Computed values

Formula; Symmetry; Method; Refractive index at 589 nm (perpendicular to the ab plane); Refractive index at 589 nm (along a); Refractive index at 589 nm (along b)
Cs2TlInI4; P2/m; r2SCAN+rVV10 shifted to the HSE06 gap; 2.08; 2.11; 2.11